Simulation summary

PBE predicts that NaLa2TaO6 (P21/c) has a formation energy per atom of -3.07 eV/atom.
r2SCAN predicts that La2AgO4 (Cmce) has an atomic volume of 15.5 A^3/atom.
r2SCAN predicts that α-VIr has a formation energy per atom of -0.61 eV/atom.
HSE06+D3 gives CsAuO (I4/mmm) a calculated direct gap E_g^dir of 2.42 eV, a ρ of 7.49 g/cc and a signed distance to the hull of all other phases (positive above) of -27 meV atom⁻¹. Experimentally, CsAuO (tetragonal, KAgO type, I-4) has a density of 7.26 g/cm³ (directly measured density).